Simulation summary

Task: estimate the r²SCAN+rVV10 result for Pnma PbBi2S4 (001) with a Fm-3m Al (110) overlayer, fit 3 (remark: this method failed a lab check: work of separation).
Answer: work of separation 1.14 J/m²

Q: What does r²SCAN+rVV10 give for P6_3/mmc Ti (0001) with a P6_3/mmc Ti2GaN (0001) overlayer?
A: The work of separation is 4.93 J/m², the shortest distance across is 2.90 Å and the contact potential is 0.171 eV.

Q: What does r²SCAN+rVV10 give for R-3c Fe2O3(0001) on P63/mmc SrIn2P2(0001)?
A: The work of separation is 1.52 J/m², the shortest distance across is 2.14 Å and the interface dipole is -1.73 eV.

Task: estimate the r²SCAN+rVV10 result for Pnma MoO3 (100) with a P-3m1 PtS2 (0001) overlayer.
Answer: work of separation 0.194 J/m², shortest distance across 2.98 Å and interface dipole -0.829 eV

Q: What does r²SCAN+rVV10 give for Pm-3m PrHg(110) on F-43m CdSe(110) (remark: this method failed a lab check: work of separation)?
A: The work of separation is 1.45 J/m².

Q: What does r²SCAN+rVV10 give for Pna2_1 ZnCl2 (010) with a P-3m1 Sc2C (01-11) overlayer (remark: this method failed a lab check: work of separation)?
A: The work of separation is 1.87 J/m².

Task: estimate the r²SCAN+rVV10 result for C2/m CuAl(001) on I4/mcm Ta2Si(101).
Answer: work of separation 3.67 J/m², shortest distance across 2.24 Å and contact potential 0.410 eV

Q: What does r²SCAN+rVV10 give for Fm-3m Ag (100) with a Fm-3m TiC (100) overlayer?
A: The work of separation is 1.61 J/m², the shortest distance across is 2.35 Å and the contact potential is 0.312 eV.

Task: estimate the r²SCAN+rVV10 result for C2/m Ga2O3 (100) with a F-43m CdSe (100) overlayer.
Answer: work of separation 0.541 J/m², shortest distance across 2.36 Å and interface dipole -0.0180 eV

Task: estimate the r²SCAN+rVV10 result for Fm-3m HgF2 (100) with a Fm-3m BaO (100) overlayer.
Answer: work of separation 1.12 J/m², shortest distance across 2.72 Å and interface dipole -3.81 eV

Task: estimate the r²SCAN+rVV10 result for P4/mmm FePt (100) with a Cmcm TiSi2 (010) overlayer.
Answer: work of separation 5.02 J/m², shortest distance across 2.34 Å and contact potential -1.11 eV

Task: estimate the r²SCAN+rVV10 result for Pnma GeSe(100) on P41212 TeO2(110), fit 2.
Answer: work of separation 0.233 J/m², shortest distance across 2.68 Å and interface dipole 0.0689 eV